At the GGA-PBEsol level, Mn3Fe4 (I4mm) (remark: doubtful) shows a bulk modulus of 211 GPa.